DFT results

star-C4 adsorbed on Ir(111), star-C4: three bare carbon atoms around a fourth
functional: rev-vdW-DF2
shortest interfacial C–Ir bond, adsorbate C to surface Ir: 2.04 Å
length of the C–C bond in the adsorbed state: 1.53 Å